compound & space group & case & functional & remark & result \\
\hline
ordered Sn$_{0.125}$Ge$_{0.625}$Si$_{0.25}$ & Pmm2 & - & DFT-LDA & - & DOS within ~0.2 eV of E$_F$ 0.023 states/eV per atom \\
ordered K$_{0.5}$Na$_{0.5}$PbBr$_3$ & R3 & - & r²SCAN+rVV10 & - & formation energy -1.55 eV per atom \\
AlLaSeS & Pm & - & WC & - & calculated E$_{gap}$ 0.19 eV \\
ordered Sn$_{0.25}$Si$_{0.75}$ & R$\bar{3}$m & -1.5% biaxial strain parallel to (0001) & CHGNet 0.3.0 (machine-learned potential) & - & mean atomic volume 23.6 Å3/atom \\
KCl3 & R-3m & - & DFT-LDA & - & ω$_{max}$(Γ) of the simulation cell 284.0 1/cm \\
GaB$_2$P$_3$ & P3m1 & - & r²SCAN & without LO-TO splitting & ω$_{max}$(Γ) 766 1/cm \\
CaAuF5 & P-1 & +1% biaxial strain in the (001) plane, other dimensions held & DD-RSH-CAM & - & calculated E$_{gap}$ 8.88 eV \\
lithium superoxide & Immm & - & optB88-vdW & - & DOS within ~0.2 eV of E$_F$ 0.400 states/eV per atom \\